Relaxed structures from a DFT study of Ti on Hf's site next to interstitial H in HfO2 (Pca21)

They can include metastable forms and reference structures, such as a clean host or a free molecule. Learned potentials proposed many of the starting structures, and made any amorphous part.

A periodic cell (HHf47O96Ti, charge +1), relaxed in HSE06:
145
Lattice="-5.245 -10.0681 5.0615 -5.245 5.0341 -10.1229 5.245 -5.0341 -10.1229" pbc="T T T"
Hf -0.173 -1.172 -17.701
O -1.411 -4.851 -16.454
O -1.414 0.185 -16.428
O -0.717 -2.174 -15.89
Hf -2.447 -6.221 -15.194
Hf 0.16 -3.86 -15.175
Hf -2.467 -1.193 -15.184
O -3.773 -5.178 -13.917
O -1.242 -4.84 -13.923
O -3.836 -0.217 -13.905
O -1.221 0.098 -13.896
O -4.528 -7.872 -13.392
O -1.915 -7.209 -13.378
O 0.697 -2.866 -13.362
O -4.466 -2.911 -13.311
O -1.958 -2.331 -13.336
Ti -2.783 -3.905 -12.817
Hf -2.797 -8.892 -12.651
Hf -0.186 -6.2 -12.658
Hf -5.401 -6.211 -12.625
Hf 2.454 -3.861 -12.648
Hf -0.156 -1.201 -12.613
Hf -2.797 1.168 -12.648
O -4.034 -10.252 -11.38
O -1.404 -9.861 -11.381
O -4.032 -5.17 -11.411
O 1.185 -5.207 -11.385
O 3.825 -4.855 -11.381
O -1.514 -4.744 -11.445
O -3.996 -0.228 -11.364
O -1.379 0.226 -11.38
O -3.35 -7.89 -10.848
O -5.947 -7.209 -10.832
O -0.716 -7.158 -10.844
O -3.232 -2.894 -10.789
O 1.919 -2.851 -10.842
O -5.897 -2.186 -10.839
O -0.71 -2.139 -10.791
O -3.323 2.158 -10.838
H -2.481 -3.483 -10.602
Hf -2.448 -11.232 -10.112
Hf -5.084 -8.911 -10.097
Hf 0.168 -8.877 -10.121
Hf -2.475 -6.204 -10.147
Hf 2.789 -6.212 -10.11
Hf -5.131 -3.906 -10.106
Hf 0.197 -3.839 -10.109
Hf -2.408 -1.044 -10.071
Hf -5.074 1.177 -10.113
O -1.21 -9.876 -8.853
O -3.845 -5.22 -8.868
O 1.405 -5.215 -8.854
O -1.229 -4.826 -8.894
O -6.452 0.182 -8.858
O -3.833 -10.257 -8.85
O -6.467 -4.867 -8.848
O 4.031 -4.845 -8.845
O -3.828 -0.161 -8.832
O -1.202 0.212 -8.846
O -1.919 -12.239 -8.311
O -4.547 -7.911 -8.298
O 0.703 -7.889 -8.317
O -7.152 -7.235 -8.315
O -1.924 -7.195 -8.323
O 3.325 -7.206 -8.305
O -4.542 -2.865 -8.322
O 0.714 -2.861 -8.302
O -7.156 -2.182 -8.316
O -1.92 -2.155 -8.305
O -4.544 2.182 -8.308
Hf -0.171 -11.244 -7.586
Hf -2.782 -8.893 -7.59
Hf 2.45 -8.896 -7.588
Hf -5.412 -6.221 -7.572
Hf -0.179 -6.202 -7.604
Hf -8.046 -3.863 -7.581
Hf 2.46 -3.861 -7.579
Hf -2.803 -3.848 -7.581
Hf -5.41 -1.18 -7.584
Hf -0.166 -1.178 -7.573
Hf -2.798 1.204 -7.552
O -4.022 -10.262 -6.326
O 1.208 -10.262 -6.317
O -1.402 -9.873 -6.315
O -9.282 -5.23 -6.319
O -4.027 -5.22 -6.327
O 1.218 -5.236 -6.321
O -6.657 -4.85 -6.324
O -1.405 -4.845 -6.339
O -4.036 -0.183 -6.315
O -1.41 0.187 -6.318
O -0.708 -12.246 -5.785
O -3.317 -7.892 -5.782
O 1.913 -7.907 -5.783
O -5.944 -7.194 -5.763
O -0.691 -7.201 -5.778
O -8.577 -2.87 -5.787
O -3.331 -2.86 -5.782
O 1.915 -2.876 -5.771
O -5.948 -2.174 -5.781
O -0.704 -2.177 -5.776
O -3.339 2.181 -5.764
Hf 0.166 -13.93 -5.055
Hf -5.043 -8.874 -5.056
Hf -2.439 -6.202 -5.057
Hf -5.076 -3.861 -5.051
Hf 0.166 -3.868 -5.057
Hf -2.456 -1.173 -5.052
Hf -2.435 -11.241 -5.045
Hf 0.176 -8.889 -5.048
Hf -7.7 -6.208 -5.049
O -3.824 -10.248 -3.791
O -1.181 -9.895 -3.781
O -9.084 -5.216 -3.789
O -3.827 -5.217 -3.793
O -1.208 -4.857 -3.798
O -6.458 -4.845 -3.792
O -3.847 -0.186 -3.791
O -1.217 0.188 -3.79
O -1.873 -7.231 -3.26
O -1.915 -2.176 -3.251
O -1.912 -12.242 -3.237
O -4.52 -7.882 -3.247
O -7.163 -7.195 -3.236
O -4.541 -2.851 -3.245
O 0.706 -2.879 -3.241
Hf -2.789 -8.895 -2.519
Hf -5.411 -6.202 -2.521
Hf -0.152 -6.229 -2.528
Hf -2.789 -3.86 -2.522
Hf -0.175 -1.181 -2.523
O -4.033 -10.256 -1.257
O -4.027 -5.216 -1.26
O -1.389 -4.864 -1.271
O -1.423 -9.892 -1.249
O -3.314 -7.895 -0.718
O -5.951 -7.204 -0.72
O -3.333 -2.858 -0.72
O -0.71 -2.18 -0.714
Hf -2.466 -11.261 0.012
Hf -5.075 -8.891 0.011
Hf -2.444 -6.208 0.01
O -3.84 -10.266 1.274
O -3.833 -5.218 1.262
O -4.539 -7.896 1.81

A periodic cell (HHf47O96Ti, net moment 1 μB), relaxed in HSE06:
145
Lattice="-5.245 -10.0681 5.0615 -5.245 5.0341 -10.1229 5.245 -5.0341 -10.1229" pbc="T T T"
Hf -0.193 -1.189 -17.671
O -1.445 -4.817 -16.447
O -1.378 0.204 -16.431
O -0.72 -2.172 -15.879
O -3.255 -2.842 -15.831
H -2.487 -3.307 -15.474
Hf -2.459 -6.219 -15.174
Hf 0.194 -3.838 -15.175
Ti -2.362 -1.044 -15.088
O -3.834 -5.211 -13.925
O -1.223 -4.821 -13.927
O -3.838 -0.192 -13.907
O -1.218 0.237 -13.886
O -4.535 -7.896 -13.367
O -1.917 -7.201 -13.376
O 0.711 -2.861 -13.366
O -1.93 -2.14 -13.368
O -4.559 -2.889 -13.346
Hf -0.174 -6.199 -12.656
Hf -0.187 -1.173 -12.653
Hf -2.795 1.168 -12.655
Hf -2.794 -8.899 -12.647
Hf -5.417 -6.222 -12.631
Hf 2.454 -3.865 -12.648
Hf -2.794 -3.834 -12.632
O -4.013 -10.264 -11.384
O -1.4 -9.874 -11.38
O -4.028 -5.221 -11.385
O 1.217 -5.229 -11.391
O -1.407 -4.849 -11.389
O 3.841 -4.842 -11.38
O -4.027 -0.187 -11.379
O -1.41 0.191 -11.372
O -3.327 -7.897 -10.842
O -5.941 -7.193 -10.822
O -0.701 -7.203 -10.842
O -3.327 -2.862 -10.826
O 1.919 -2.873 -10.842
O -5.946 -2.172 -10.839
O -0.707 -2.176 -10.842
O -3.328 2.173 -10.83
Hf -2.447 -11.237 -10.112
Hf -5.076 -8.9 -10.119
Hf 0.161 -8.894 -10.125
Hf -2.451 -6.21 -10.114
Hf 2.797 -6.211 -10.12
Hf -5.077 -3.863 -10.118
Hf 0.172 -3.863 -10.117
Hf -2.448 -1.171 -10.111
Hf -5.065 1.182 -10.119
O -3.842 -10.255 -8.856
O -3.836 -5.219 -8.855
O 1.407 -5.234 -8.864
O -6.46 -4.836 -8.85
O -1.215 -4.843 -8.857
O -3.841 -0.191 -8.852
O -6.468 0.184 -8.865
O -1.212 -9.88 -8.845
O 4.027 -4.862 -8.845
O -1.212 0.185 -8.847
O -1.916 -12.239 -8.303
O -4.535 -7.89 -8.303
O 0.718 -7.908 -8.286
O -7.171 -7.187 -8.293
O -1.909 -7.209 -8.307
O 3.329 -7.227 -8.325
O -4.544 -2.86 -8.302
O 0.712 -2.864 -8.318
O -7.167 -2.164 -8.308
O -1.919 -2.173 -8.303
O -4.543 2.165 -8.297
Hf 2.457 -8.938 -7.687
Hf -0.177 -11.248 -7.574
Hf -2.799 -8.892 -7.584
Hf -5.419 -6.209 -7.584
Hf -0.156 -6.196 -7.587
Hf -8.041 -3.858 -7.587
Hf -2.792 -3.864 -7.584
Hf 2.454 -3.887 -7.562
Hf -5.414 -1.18 -7.584
Hf -0.169 -1.189 -7.577
Hf -2.792 1.172 -7.586
O -4.04 -10.259 -6.322
O 1.203 -10.203 -6.335
O -1.427 -9.89 -6.308
O -9.275 -5.22 -6.323
O -4.032 -5.221 -6.324
O 1.215 -5.205 -6.343
O -1.41 -4.864 -6.328
O -6.654 -4.835 -6.317
O -4.038 -0.184 -6.325
O -1.412 0.183 -6.318
O -0.701 -12.236 -5.766
O -3.317 -7.899 -5.773
O -5.945 -7.2 -5.771
O -0.658 -7.215 -5.773
O -8.584 -2.852 -5.785
O -3.332 -2.864 -5.777
O 1.922 -2.853 -5.776
O -5.951 -2.157 -5.775
O -0.706 -2.185 -5.775
O -3.316 2.173 -5.773
Hf -5.077 -8.897 -5.055
Hf -7.698 -6.207 -5.052
Hf -2.447 -6.21 -5.054
Hf -5.074 -3.859 -5.054
Hf 0.196 -3.884 -5.058
Hf -2.448 -1.183 -5.053
Hf 0.165 -13.939 -5.045
Hf -2.468 -11.264 -5.043
Hf 0.109 -8.922 -5.021
O -3.838 -10.256 -3.79
O -1.224 -9.896 -3.782
O -9.081 -5.219 -3.793
O -3.832 -5.222 -3.801
O -6.457 -4.845 -3.788
O -1.214 -4.847 -3.799
O -3.837 -0.19 -3.795
O -1.215 0.187 -3.79
O -1.91 -7.214 -3.255
O -1.916 -12.251 -3.235
O -4.538 -7.896 -3.247
O -7.163 -7.205 -3.244
O -4.54 -2.861 -3.242
O 0.71 -2.858 -3.249
O -1.92 -2.167 -3.239
Hf -2.8 -8.895 -2.521
Hf -5.415 -6.212 -2.527
Hf -0.149 -6.202 -2.54
Hf -2.789 -3.862 -2.526
Hf -0.166 -1.178 -2.526
O -4.036 -10.254 -1.259
O -1.411 -9.878 -1.259
O -4.029 -5.222 -1.274
O -1.401 -4.849 -1.271
O -3.332 -7.901 -0.72
O -5.948 -7.203 -0.717
O -3.323 -2.878 -0.699
O -0.703 -2.172 -0.724
Hf -2.454 -11.242 0.014
Hf -5.082 -8.895 0.008
Hf -2.442 -6.225 -0.019
O -3.844 -5.245 1.24
O -3.839 -10.249 1.268
O -4.544 -7.895 1.817

A periodic cell (HHf47O96Ti, charge -2, net moment 1 μB), relaxed in HSE06:
145
Lattice="-5.245 -10.0681 5.0615 -5.245 5.0341 -10.1229 5.245 -5.0341 -10.1229" pbc="T T T"
Hf -0.181 -1.155 -17.8
O -1.411 -4.858 -16.446
O -1.406 0.191 -16.435
O -3.317 -2.877 -15.868
O -0.692 -2.171 -15.899
Hf -2.446 -6.225 -15.177
Hf 0.172 -3.846 -15.19
Hf -2.43 -1.175 -15.187
O -3.827 -5.225 -13.911
O -1.207 -4.84 -13.92
O -3.817 -0.193 -13.918
O -1.205 0.182 -13.91
O -4.535 -7.88 -13.36
O -1.907 -7.2 -13.373
O -4.537 -2.871 -13.354
O 0.718 -2.864 -13.369
O -1.907 -2.176 -13.367
Hf -2.794 -3.858 -12.652
Hf -2.778 -8.875 -12.629
Hf -5.419 -6.212 -12.642
Hf -0.151 -6.194 -12.65
Hf 2.457 -3.883 -12.643
Hf -0.17 -1.181 -12.641
Hf -2.822 1.179 -12.628
O -4.029 -10.262 -11.402
O -1.417 -9.876 -11.371
O -4.025 -5.227 -11.377
O 1.214 -5.196 -11.422
O 3.873 -4.904 -11.377
O -1.411 -4.843 -11.387
O -4.042 -0.156 -11.379
O -1.409 0.195 -11.389
O -3.371 2.21 -10.859
O -3.33 -7.898 -10.825
O -5.938 -7.205 -10.824
O -0.721 -7.2 -10.844
O -3.325 -2.86 -10.843
O 1.93 -2.862 -10.842
O -5.951 -2.219 -10.815
O -0.703 -2.171 -10.84
Hf -2.457 -11.25 -10.12
Hf -5.082 -8.917 -10.127
Hf 0.149 -8.883 -10.093
Hf -2.453 -6.204 -10.117
Hf -5.073 -3.869 -10.107
Hf 0.184 -3.881 -10.134
Hf -2.478 -1.153 -10.129
Ti -5.042 1.201 -10.057
Hf 2.968 -6.265 -10.036
H -5.598 3.719 -9.617
O -3.836 -10.258 -8.858
O 1.395 -5.252 -8.88
O -1.219 -4.84 -8.859
O -3.845 -0.209 -8.854
O -6.488 0.219 -8.861
O -1.22 0.199 -8.873
O -1.231 -9.889 -8.839
O -3.831 -5.232 -8.836
O -6.451 -4.85 -8.843
O 3.93 -4.624 -8.782
O -1.918 -12.247 -8.3
O -4.539 -7.902 -8.298
O 0.676 -7.931 -8.254
O -7.152 -7.204 -8.298
O -1.913 -7.21 -8.32
O -4.543 -2.864 -8.311
O 0.702 -2.855 -8.339
O -7.16 -2.178 -8.284
O -1.926 -2.161 -8.319
O -4.544 2.12 -8.272
O 3.268 -7.168 -8.197
Hf -0.179 -11.255 -7.574
Hf -2.795 -8.891 -7.583
Hf 2.443 -8.923 -7.576
Hf -5.413 -6.21 -7.573
Hf -0.165 -6.208 -7.596
Hf -8.039 -3.872 -7.575
Hf -2.797 -3.848 -7.585
Hf 2.424 -3.847 -7.591
Hf -0.173 -1.169 -7.611
Hf -5.419 -1.146 -7.621
Hf -2.81 1.184 -7.612
O -4.029 -10.25 -6.325
O 1.212 -10.264 -6.311
O -1.411 -9.888 -6.313
O -9.287 -5.253 -6.342
O -4.036 -5.214 -6.298
O 1.214 -5.221 -6.333
O -6.659 -4.85 -6.311
O -1.415 -4.847 -6.325
O -4.04 -0.178 -6.341
O -1.395 0.206 -6.347
O -0.707 -12.266 -5.763
O -3.324 -7.878 -5.78
O -5.957 -7.207 -5.774
O -0.699 -7.199 -5.778
O -8.584 -2.876 -5.774
O 1.921 -2.856 -5.783
O -3.334 -2.843 -5.811
O -5.94 -2.171 -5.764
O -0.702 -2.177 -5.838
O -3.307 2.157 -5.767
Hf -5.068 -8.885 -5.059
Hf -7.704 -6.22 -5.056
Hf 0.172 -3.861 -5.069
Hf -2.455 -1.153 -5.113
Hf 0.166 -13.98 -5.044
Hf -2.444 -11.25 -5.041
Hf 0.174 -8.877 -5.045
Hf -2.445 -6.186 -5.019
Hf -5.039 -3.84 -5.012
O -3.84 -10.236 -3.806
O -1.203 -9.872 -3.791
O -9.03 -5.163 -3.786
O -6.423 -4.837 -3.776
O -1.16 -4.844 -3.783
O -3.825 -0.182 -3.818
O -1.211 0.193 -3.801
O -3.777 -5.18 -3.747
O -1.918 -2.17 -3.41
O -4.533 -7.876 -3.257
O -1.899 -7.232 -3.266
O 0.754 -2.832 -3.342
O -1.958 -12.163 -3.194
O -7.161 -7.191 -3.244
O -4.506 -2.84 -3.208
Hf -0.189 -1.228 -2.559
Hf -2.784 -8.894 -2.526
Hf -5.382 -6.177 -2.513
Hf -0.166 -6.199 -2.485
Hf -2.679 -3.751 -2.388
O -4.035 -10.257 -1.276
O -1.413 -9.884 -1.252
O -1.491 -5.024 -1.296
O -4.064 -5.183 -1.226
O -0.932 -2.543 -1.128
O -3.338 -7.894 -0.736
O -5.941 -7.194 -0.708
O -3.371 -2.833 -0.619
Hf -2.451 -11.255 0.012
Hf -5.072 -8.894 -0.001
Hf -2.466 -6.218 0.026
O -3.822 -10.239 1.248
O -3.862 -5.243 1.29
O -4.537 -7.897 1.812

A periodic cell (HHf47O96Ti, charge +1), relaxed in DD-r2SCAN (21.2% exact exchange):
145
Lattice="-5.2256 -10.0338 5.043 -5.2256 5.0169 -10.086 5.2256 -5.0169 -10.086" pbc="T T T"
Hf -0.174 -1.166 -17.641
O -1.399 -4.829 -16.398
O -1.403 0.191 -16.374
O -0.709 -2.159 -15.825
Hf -2.442 -6.198 -15.142
Hf 0.156 -3.849 -15.124
Hf -2.46 -1.188 -15.131
O -3.772 -5.17 -13.87
O -1.25 -4.816 -13.876
O -3.831 -0.22 -13.86
O -1.226 0.107 -13.85
O -4.519 -7.854 -13.335
O -1.916 -7.177 -13.321
O -4.455 -2.908 -13.255
O 0.687 -2.865 -13.305
O -1.956 -2.311 -13.277
Ti -2.776 -3.895 -12.769
Hf -2.787 -8.865 -12.61
Hf -5.381 -6.186 -12.586
Hf -0.187 -6.176 -12.616
Hf 2.444 -3.85 -12.608
Hf -0.16 -1.196 -12.574
Hf -2.787 1.163 -12.607
O -4.007 -5.152 -11.377
O -1.497 -4.724 -11.406
O -4.013 -10.222 -11.344
O -1.393 -9.822 -11.345
O 1.189 -5.197 -11.349
O 3.817 -4.832 -11.346
O -3.977 -0.231 -11.33
O -1.37 0.229 -11.344
O -3.332 -7.87 -10.801
O -5.917 -7.174 -10.785
O -0.707 -7.127 -10.796
O 1.917 -2.85 -10.795
O -5.871 -2.17 -10.791
O -3.306 2.143 -10.791
O -3.22 -2.886 -10.743
O -0.705 -2.127 -10.745
H -2.472 -3.467 -10.549
Hf -2.442 -11.192 -10.08
Hf -5.068 -8.882 -10.066
Hf 0.165 -8.85 -10.088
Hf -2.467 -6.182 -10.113
Hf 2.776 -6.189 -10.078
Hf -5.114 -3.893 -10.075
Hf 0.194 -3.83 -10.079
Hf -5.059 1.172 -10.081
Hf -2.402 -1.038 -10.041
O -1.235 -4.803 -8.866
O -3.829 -10.229 -8.823
O -1.216 -9.836 -8.826
O -3.84 -5.208 -8.842
O 1.39 -5.203 -8.828
O -6.452 -4.844 -8.822
O 4.006 -4.823 -8.819
O -3.824 -0.167 -8.806
O -6.438 0.188 -8.831
O -1.207 0.219 -8.818
O -1.92 -12.19 -8.273
O -4.537 -7.891 -8.261
O 0.692 -7.87 -8.278
O -7.134 -7.202 -8.278
O -1.925 -7.164 -8.285
O 3.304 -7.173 -8.267
O -4.533 -2.863 -8.284
O 0.703 -2.859 -8.265
O -7.137 -2.166 -8.278
O -1.922 -2.141 -8.269
O -4.535 2.168 -8.269
Hf -0.172 -11.204 -7.563
Hf -2.774 -8.865 -7.567
Hf 2.44 -8.867 -7.565
Hf -5.393 -6.197 -7.55
Hf -0.179 -6.179 -7.58
Hf -8.017 -3.851 -7.559
Hf -2.793 -3.838 -7.557
Hf 2.449 -3.85 -7.557
Hf -5.391 -1.173 -7.561
Hf -0.167 -1.172 -7.551
Hf -2.788 1.197 -7.53
O -4.002 -10.234 -6.307
O 1.21 -10.233 -6.299
O -1.391 -9.834 -6.298
O -9.241 -5.218 -6.302
O -4.006 -5.209 -6.309
O 1.219 -5.224 -6.304
O -6.625 -4.827 -6.306
O -1.394 -4.823 -6.32
O -4.015 -0.188 -6.297
O -1.399 0.192 -6.301
O -0.7 -12.196 -5.757
O -3.299 -7.873 -5.754
O 1.911 -7.888 -5.754
O -8.54 -2.867 -5.758
O -3.314 -2.858 -5.752
O -5.922 -2.158 -5.751
O -5.917 -7.162 -5.736
O -0.684 -7.169 -5.748
O 1.913 -2.873 -5.742
O -0.697 -2.162 -5.748
O -3.322 2.166 -5.735
Hf 0.163 -13.885 -5.042
Hf -2.43 -11.201 -5.032
Hf 0.173 -8.861 -5.035
Hf -5.027 -8.846 -5.042
Hf -7.673 -6.185 -5.036
Hf -2.433 -6.18 -5.043
Hf 0.163 -3.857 -5.043
Hf -5.06 -3.85 -5.037
Hf -2.449 -1.167 -5.038
O -3.821 -10.22 -3.782
O -1.188 -9.854 -3.773
O -9.06 -5.204 -3.781
O -3.822 -5.206 -3.784
O -6.444 -4.823 -3.784
O -1.213 -4.834 -3.788
O -3.843 -0.192 -3.783
O -1.222 0.193 -3.782
O -1.913 -12.191 -3.217
O -4.511 -7.863 -3.228
O -7.144 -7.163 -3.217
O -1.875 -7.199 -3.24
O 0.696 -2.876 -3.222
O -4.532 -2.849 -3.224
O -1.916 -2.16 -3.231
Hf -2.78 -8.867 -2.515
Hf -5.392 -6.179 -2.516
Hf -0.153 -6.206 -2.523
Hf -2.78 -3.849 -2.518
Hf -0.175 -1.175 -2.519
O -4.012 -10.228 -1.258
O -1.411 -9.852 -1.251
O -4.006 -5.204 -1.26
O -1.378 -4.841 -1.271
O -3.297 -7.876 -0.707
O -5.925 -7.173 -0.71
O -3.315 -2.856 -0.709
O -0.702 -2.164 -0.704
Hf -2.458 -11.22 0.006
Hf -5.059 -8.863 0.005
Hf -2.437 -6.185 0.005
O -3.835 -10.236 1.263
O -3.829 -5.206 1.253
O -4.53 -7.877 1.811

A periodic cell (HHf47O96Ti, net moment 1 μB), relaxed in DD-r2SCAN (21.2% exact exchange):
145
Lattice="-5.2256 -10.0338 5.043 -5.2256 5.0169 -10.086 5.2256 -5.0169 -10.086" pbc="T T T"
Hf -0.192 -1.181 -17.61
O -1.431 -4.794 -16.392
O -1.366 0.213 -16.378
O -3.243 -2.837 -15.767
O -0.715 -2.156 -15.814
H -2.479 -3.298 -15.407
Hf -2.451 -6.195 -15.122
Hf 0.191 -3.825 -15.124
Ti -2.362 -1.036 -15.042
O -3.828 -5.198 -13.877
O -1.228 -4.796 -13.881
O -3.833 -0.193 -13.859
O -1.221 0.243 -13.841
O -4.525 -7.875 -13.309
O -1.917 -7.168 -13.318
O -4.549 -2.884 -13.289
O 0.701 -2.857 -13.309
O -1.931 -2.125 -13.312
Hf -2.784 -8.869 -12.603
Hf -5.396 -6.197 -12.588
Hf -0.173 -6.174 -12.613
Hf 2.444 -3.852 -12.605
Hf -2.783 -3.821 -12.587
Hf -0.187 -1.165 -12.611
Hf -2.785 1.165 -12.611
O 1.22 -5.216 -11.353
O -1.395 -4.825 -11.35
O -3.992 -10.234 -11.346
O -1.388 -9.834 -11.342
O -4.006 -5.208 -11.347
O 3.834 -4.818 -11.343
O -4.005 -0.191 -11.341
O -1.397 0.197 -11.335
O -3.308 -7.876 -10.792
O -5.913 -7.159 -10.773
O -0.692 -7.17 -10.793
O -3.309 -2.859 -10.776
O 1.918 -2.87 -10.793
O -5.918 -2.156 -10.79
O -0.7 -2.161 -10.794
O -3.31 2.159 -10.781
Hf -2.44 -11.195 -10.079
Hf -5.059 -8.87 -10.085
Hf 0.16 -8.864 -10.091
Hf -2.443 -6.186 -10.079
Hf 2.786 -6.186 -10.087
Hf -5.059 -3.85 -10.083
Hf 0.17 -3.85 -10.084
Hf -2.441 -1.164 -10.078
Hf -5.048 1.177 -10.085
O -3.836 -10.225 -8.827
O -1.216 -9.839 -8.817
O -3.83 -5.206 -8.825
O 1.393 -5.22 -8.835
O -6.445 -4.813 -8.822
O -1.218 -4.82 -8.827
O 4.004 -4.838 -8.817
O -3.834 -0.194 -8.823
O -6.451 0.189 -8.837
O -1.216 0.192 -8.819
O -1.916 -12.188 -8.263
O -4.525 -7.869 -8.263
O -7.151 -7.154 -8.254
O -1.908 -7.176 -8.267
O 3.31 -7.194 -8.286
O -4.534 -2.857 -8.261
O 0.702 -2.861 -8.278
O -1.918 -2.157 -8.264
O -7.147 -2.148 -8.268
O -4.533 2.151 -8.258
O 0.708 -7.887 -8.246
Hf 2.448 -8.906 -7.66
Hf -2.789 -8.862 -7.559
Hf -5.399 -6.184 -7.559
Hf -0.155 -6.172 -7.561
Hf -2.781 -3.851 -7.559
Hf -8.011 -3.845 -7.563
Hf -5.393 -1.172 -7.559
Hf -0.168 -1.181 -7.553
Hf -2.781 1.168 -7.562
Hf -0.175 -11.206 -7.55
Hf 2.446 -3.873 -7.539
O -4.018 -10.229 -6.303
O 1.207 -10.173 -6.313
O -1.414 -9.849 -6.29
O -9.233 -5.207 -6.303
O -4.009 -5.208 -6.303
O 1.222 -5.196 -6.319
O -6.622 -4.811 -6.298
O -1.396 -4.839 -6.308
O -4.016 -0.188 -6.305
O -1.4 0.19 -6.299
O -8.547 -2.849 -5.754
O -0.693 -12.185 -5.735
O -3.299 -7.879 -5.742
O -5.918 -7.167 -5.74
O -0.651 -7.181 -5.742
O -3.313 -2.86 -5.746
O 1.92 -2.85 -5.746
O -0.698 -2.169 -5.745
O -5.923 -2.141 -5.743
O -3.298 2.16 -5.743
Hf 0.163 -13.892 -5.03
Hf -2.46 -11.222 -5.029
Hf -5.059 -8.867 -5.04
Hf 0.108 -8.891 -5.007
Hf -7.671 -6.183 -5.037
Hf -2.439 -6.185 -5.038
Hf 0.195 -3.872 -5.042
Hf -5.057 -3.846 -5.038
Hf -2.44 -1.176 -5.038
O -3.832 -10.226 -3.779
O -1.228 -9.855 -3.772
O -9.056 -5.207 -3.781
O -3.827 -5.208 -3.79
O -6.442 -4.821 -3.778
O -1.219 -4.823 -3.789
O -3.832 -0.193 -3.785
O -1.22 0.194 -3.781
O -1.915 -12.2 -3.214
O -4.529 -7.875 -3.225
O -7.144 -7.172 -3.223
O -1.91 -7.18 -3.233
O -4.531 -2.858 -3.221
O 0.7 -2.853 -3.228
O -1.921 -2.15 -3.218
Hf -2.79 -8.865 -2.515
Hf -5.395 -6.187 -2.521
Hf -0.149 -6.178 -2.533
Hf -2.779 -3.849 -2.519
Hf -0.165 -1.17 -2.52
O -4.014 -10.224 -1.258
O -1.399 -9.837 -1.258
O -4.007 -5.209 -1.272
O -1.389 -4.825 -1.27
O -3.313 -7.881 -0.707
O -5.92 -7.169 -0.705
O -3.305 -2.874 -0.686
O -0.695 -2.156 -0.712
Hf -2.446 -11.2 0.01
Hf -5.065 -8.865 0.005
Hf -2.435 -6.2 -0.021
O -3.838 -5.231 1.234
O -3.833 -10.218 1.26
O -4.534 -7.874 1.82
